Within ωB97M-V//ωB97X-D3(BJ), gaseous ScMe (name: methylscandium) (remark: spin-contaminated; not a one-electron transition, so may not be a spectrum's first strong band) is found to have a Sc 4s contribution to the orbital from which the electron is removed in vertical ionisation of 68 %, a Sc 3d contribution to the orbital from which the electron is removed in vertical ionisation of 22 %, a hole-orbital weight outside the occupied free-atom shells (vertical ionization) of 10 % and a √⟨r²⟩ of the orbital emptied upon vertical ionization of 1.9 Å.